First-principles data

| Compound | Space group | Method | Maximum local spin moment [μB] |
|---|---|---|---|
| YCo₃As₃ | Ama2, no. 40 | DFT (PBE) | 0.000 |